Simulation summary

According to r2SCAN-D4//ωB97X-D3(BJ), gaseous AlMe2(iBu) (name: isobutyldimethylaluminium) (remark: this method's mean absolute error is over its lab check's limit) has a vertical ionization energy of 8.67 eV.

According to r²SCAN, an O atom (bonded to 2 In and 1 Ga; 3.35 Å from the defect) at interstitial H (charge -1; as a hydroxyl; nearest metals Ga at 2.4 Å, Ga at 2.4 Å, Ga at 2.6 Å, In at 2.9 Å and In at 3.1 Å) in amorphous In-Ga oxide (In:Ga = 1:1) (remark: such values missed their lab check; a learned potential made the glass; it may ionize in a larger cell; metals trap two of the electrons, and in HSE06 such forms are almost never as stable as charge +1; includes a lasting rearrangement of the glass) has a quadrupole coupling C_Q of ¹⁷O of 5.23 MHz and a field-gradient asymmetry η of 0.52.

At the rev-vdW-DF2 level, a pair of identically oriented GaS monolayers stacked as AbbA BccB (stacking listed bottom to top, anions in uppercase, symmetric dual-gate doping, electronic temperature 300 K, fixed atomic positions, step = top minus bottom vacuum potential, both extrapolated to the midplane between the outermost atoms) (remark: the same calculation in r2SCAN+rVV10 missed its lab check) shows an electrostatic potential step with 3×10¹³ holes per cm² of -10.4 mV, an electrostatic potential step with 1×10¹³ holes per cm² of -13.9 mV, an electrostatic potential step with 0.3×10¹³ holes per cm² of -15.6 mV, an electrostatic potential step with no carriers of -16.5 mV, an electrostatic potential step with 0.3×10¹³ electrons per cm² of -13.1 mV and an electrostatic potential step with 1×10¹³ electrons per cm² of -7.2 mV.

According to ωB97M-V//r2SCAN+rVV10, Zr(NMe2)4 adsorbed on fluorinated monoclinic HfO2(-111), with 18.3 F per nm² (coverage 0.76 × 10¹⁴ cm⁻², molecular state) (remark: not checked against measurements; the surface is metastable, as it has a lower form; a bond of the surface opens) has an adsorption energy (negative if bound) of -2.93 eV.

At the HSE06 on r2SCAN geometries level, an extra Cu atom in amorphous Nb2O5 (charge +1, Fermi level at mid-gap, mean over cells' lowest sites) (remark: not checked against measurements; a learned potential made the glass; the glass settled further in some cells) shows a solution energy (against a free Cu atom) of -3.53 eV.

According to PBE0-D3(BJ), gaseous PMe2(SH) has a dipole moment of 1.24 D, a HOMO energy of -6.80 eV, a calculated HOMO-LUMO gap of 6.47 eV, a zero-point energy of 223.5 kJ/mol, a standard entropy at 298 K of 336 J/(mol K) and a harmonic wavenumber of the strongest infrared band of 969 cm-1.

According to r²SCAN, a Ga atom (bonded to 4 O; 3.16 Å from the defect) at an O vacancy (charge +2; the missing O was bonded to 1 In, 1 Ga and 1 Zn; nearest metals Ga at 2.3 Å, In at 2.5 Å, Zn at 2.7 Å, Ga at 2.7 Å and Ga at 3.2 Å) in am-InGaZnO4 (remark: not checked against measurements; a learned potential made the glass; without the cell's charged background, about 0.2 eV higher per unit of positive charge; with the core hole its sign may differ) has an initial-state Ga 1s binding-energy shift (relative to its element's mean in the defect-free film) of 0.08 eV and an initial-state Ga 1s binding-energy shift (relative to the same atom without the defect) of 0.14 eV.

At the rev-vdW-DF2 level, the band of the torsion of CH3 bonded to C (mixed with the Hf-N stretch of N bonded to two C and Hf; torsion of CH3 bonded to N; one mode per cell) at the reacting site after the step Si-H* + Hf(NEtMe)4 → Si-Hf(NEtMe)3* + HNEtMe on H-terminated Si(111) (one H per surface Si atom) (computational cell 1.2 nm² in area) (remark: the product may have lower forms) shows a harmonic wavenumber of 294 cm-1.

According to LDA, Pca2₁ Hf0.5Zr0.5O2:N (9.38% anion-site substitution, 4.69% of O sites vacant for charge compensation) (unstressed, disorder represented by a single Hf16Zr16O55N6 quasirandom cell) (remark: not checked against measurements; a more distorted form of the stress-free polar phase is lower) has a lattice constant a of 5.159 Å, a lattice constant b of 5.033 Å and a lattice constant c of 5.035 Å.

According to transition-state theory on rev-vdW-DF2//r2SCAN+rVV10, the reaction Mo(CO)6 → Mo(CO)5* + CO at a full inhibitor layer of HCOOH (bound by HCOOH + NH2* → CHO2* + NH3; 4.3 per nm²), less one molecule per cell, on amorphous Si3N4 with 4.3 NH2 and 4.3 NH per nm² (1.16 nm² cell, gas at 10 Pa) (remark: not checked against measurements; its edge-sharing tetrahedra may be unusually reactive; one patch of a glass that a learned potential made; the slab has a lower form; with estimated vibrations) has a log10 of the rate constant of the reaction from the adsorbed state in s⁻¹ (250 °C) of -0.5.

At the r2SCAN+rVV10 level, the reaction AlI* + 2 F* → Al vacancy + AlF2I(g) at a top Al atom (originally bonded to 2 O and 2 F) on amorphous Al2O3 with 7.2 F per nm² (1.11 nm² cell) (remark: not checked against measurements; one patch of a glass that a learned potential made; the surface is metastable, as it has a lower form) shows a desorption energy of the etch product of 3.27 eV.

According to transition-state theory on r2SCAN+rVV10, the reaction O-[C5H13O2Si]* + HfCl4 → O-HfCl3* + [C5H13O2Si]Cl at a full inhibitor layer of trimethoxy(propyl)silane (bound by Si(nPr)(OMe)3 + H* → SiC5H13O2* + CH4O; 1.6 per nm²), less one molecule per cell, on a-Ta2O5 with a surface OH coverage of 4.7 per nm² (supercell area 1.27 nm², p_gas = 10 Pa) (remark: not checked against measurements; one patch of a glass that a learned potential made; the slab has a lower form; with estimated vibrations) has a log10 of the prefactor of the reaction from the adsorbed state in s⁻¹ (250 °C) of 13.1 and a log10 of the rate constant of the reaction from the adsorbed state in s⁻¹ (250 °C) of -10.5.

At the B2GP-PLYP-D3(BJ)//ωB97X-D3(BJ) level, the gas-phase dissociation CS → C + S (remark: not checked against measurements) shows a bond dissociation energy at 0 K of 7.17 eV.

According to PBEsol, oxygen atoms inserted at random interstitial positions in cubic Rh (space group Fm-3m) (2.9 defects per 100 lattice sites) has a density of 12.5 g/cm³ and a volume change from the perfect crystal with as many sites (uncertain by 0.5 points or more) of 2.5 %.

At the ωB97X-D3(BJ) level, gaseous Al(OEt)3⁻ (doublet, anion of: triethoxoaluminium) shows a Al-O distance (center to ligand) of 1.763 Å and a O-Al-O angle of 109 degrees.

According to HSE06, interstitial H in amorphous In-Zn oxide (In:Zn = 1:3) (mean over sites) (remark: a learned potential made the glass; not checked against measurements; some of its traps are shallow in r2SCAN, and may ionise in a larger cell) has an energy as a hydroxyl beside two trapped electrons less that as a hydride (charge -1) of -0.14 eV.

At the ωB97M-V//ωB97X-D3(BJ) level, the gas-phase dissociative ionization e⁻ + Ru(CO)4(NMe3) → Ru(CO)3(NMe3) + CO⁺ + 2 e⁻ (remark: not checked against measurements) shows a thermochemical threshold energy at 0 K of 15.35 eV.

According to LAK on r2SCAN geometries, a Zn atom (neighbours O at 1.94, 1.96 and 1.98 Å; H at 1.79 Å; nearest metal Zn at 2.81 Å; 1.79 Å from the defect) at interstitial H (charge 0; as H on metal; nearest metals Zn at 1.8 Å, Zn at 1.8 Å, Ga at 3.1 Å, In at 3.1 Å and Zn at 3.2 Å) in amorphous oxide with a metal composition of In:Ga:Zn = 1:1:4 (remark: a learned potential made the glass; the structure isn't a minimum in HSE06; this form is never the stable one in HSE06) has a net s spin on the atom (in its PAW sphere) of -0.008 electrons, a net p spin on the atom (in its PAW sphere) of 0.006 electrons and a net d spin on the atom (in its PAW sphere) of 0.042 electrons.

According to PW6B95-D3(BJ)//ωB97X-D3(BJ), gaseous IrF5I (remark: the doublet is spin-contaminated, so the true gap may be twice this; strong spin-orbit coupling is left out) has an energy of the doublet relative to the quartet of 22.5 kJ/mol.

According to PBE0-D3(BJ) on r2SCAN+rVV10 geometries, one Ar atom in phosphosilicate glass with one P to eight Si (modelled as Si32P4O74) (remark: not checked against measurements; the glass is a bond-switching model) has a solution energy at the lowest site (from the free gas, negative if bound, median over 5 cells) of -0.20 eV.

At the harmonic transition-state theory on RPBE//rev-vdW-DF2 level, CH2CHCHC* → CHCHCHC* + H* on the Si-terminated (10-11) surface of hexagonal MoSi2 (remark: the barrier may be too low, as DFT didn't follow the whole path) shows a log10 of the forward rate constant in s⁻¹ (200 °C) of 4.3, a log10 of the forward rate constant in s⁻¹ (300 °C) of 5.8, a log10 of the forward rate constant in s⁻¹ (400 °C) of 6.9 and a log10 of the backward rate constant in s⁻¹ (300 °C, per site at unit coverages) of 6.1.

According to RPBE//rev-vdW-DF2, CH3CCHCCH2(ads) on NiSi(111) with Ni/Si termination (remark: the same calculation in rev-vdW-DF2 missed its lab check) has a formation energy (against CH4(g) and H2(g)) of 5.63 eV.

At the r2SCAN+rVV10 level, P6_3mc AlN ((0001) film, biaxial in-plane strain of 0%) shows an effective coordination number of Al of 4.0, a mean bond length of Al of 1.889 Å, an effective coordination number of N of 4.0 and a mean bond length of N of 1.889 Å.

According to r²SCAN, a free-standing 0.65 nm diameter [100] nanowire of Ta (space group Im-3m) (6 atoms per repeat) (remark: this method missed its lab check on elements' work functions) has a work function of 3.71 eV.

At the LC-ωPBE-D3(BJ)/SMD//B3LYP-D4 level, the aqueous-phase reaction of HF with SiH2(OH)-Si(OH)3 (Si cluster model) that breaks the Si-Si bond (associative attack at 1 molar etchant, with 3 more water molecules included explicitly) (remark: this method missed its lab check) shows a Gibbs energy of the reactant complex relative to the separated reactants (25 °C) of 15.0 kJ/mol, a Gibbs energy of the first transition state relative to the separated reactants (Si-F forms and 2 H transfers, 25 °C) of 78.2 kJ/mol, a Gibbs energy of the first intermediate relative to the separated reactants (adduct, 25 °C) of 50.7 kJ/mol, a Gibbs energy of the second transition state relative to the separated reactants (Si-Si breaks, 25 °C) of 107.5 kJ/mol, a Gibbs energy of the second intermediate relative to the separated reactants (with the bond broken and a new group on the center, 25 °C) of 93.0 kJ/mol and a Gibbs energy of the product complex relative to the separated reactants (25 °C) of -104.0 kJ/mol.

According to rev-vdW-DF2, SiH3SiH2 on Si-terminated C54 TiSi2(111) with preadsorbed CH3CH(CH3)O (4.4 nm⁻²) (slab area 1.36 × 10⁻¹⁴ cm² per cell) (remark: this method missed its lab check on clean surfaces; the surface itself rearranges; the layer rearranges into a higher form than its reference, and a lower one may exist; an adsorbed state may be short-lived; the layer has a lower arrangement that the search missed; the search may have missed a lower arrangement of the layer) has a formation energy (against SiH4(g) and H2(g)) of 0.71 eV and a change in adsorption energy from the clean surface (positive if weaker) of 1.24 eV.

At the scalar-relativistic r2SCAN level, an isolated pair of neutral Ti and Ga atoms (lowest electronic state found, positive if the Ga end is positive) shows a dipole moment (0.25 Å apart) of -0.24 D, a dipole moment (0.3 Å apart) of -0.58 D, a dipole moment (0.35 Å apart) of -1.83 D, a dipole moment (0.4 Å apart) of -3.71 D, a dipole moment (0.45 Å apart) of -2.41 D and a dipole moment (0.5 Å apart) of -3.49 D.

According to rev-vdW-DF2//r2SCAN+rVV10, CoCp(CO)2 adsorbed on a free sheet of graphene (coverage 0.77 × 10¹⁴ cm⁻², molecular state) (remark: not checked against measurements) has an adsorption energy (negative if bound) of -0.49 eV.

According to a collision-limit estimate on CCSD(T)//PBE0-D3(BJ), the gas-phase reaction Zr(OMe)4(OH2) → Zr(OMe)4 + H2O (remark: not checked against measurements) has a log10 of an upper bound on the high-pressure rate constant in s⁻¹ (200 °C) of 12.2 and a log10 of an upper bound on the high-pressure rate constant in s⁻¹ (300 °C) of 12.9.

At the r2SCAN-D4//ωB97X-D3(BJ) level, the gas-phase dissociation IrMe(CO)4 → Ir(CO)4 + CH3 (remark: not checked against measurements) shows a bond dissociation energy at 0 K of 2.08 eV.

At the HSE06-D3(BJ)//r2SCAN+rVV10 level, the reaction SiH2Cl2(g) → SiH2Cl* + Cl* (dissociative adsorption; SiH2Cl goes to the C atom and Cl to the Si atom) at the two atoms of one dimer (bare Si and bare C) on otherwise hydrogen-terminated Si(001) 2x1 surface (slab model with a 2.36 nm² lateral cell) (remark: r2SCAN+rVV10 missed its lab check on barriers) shows an activation barrier (from the adsorbed state) of 0.03 eV, a transition-state energy (relative to the separated reactants) of -0.57 eV, a reverse barrier of 2.02 eV and an overall barrier (largest rise from any state to a later one) of 0.03 eV.

According to HSE06, substitutional O2 on the S site in freestanding single-layer 1T-PtS2 has a most stable charge with Fermi level in mid gap of 0.00 e and an only stable charge of 0.00 e.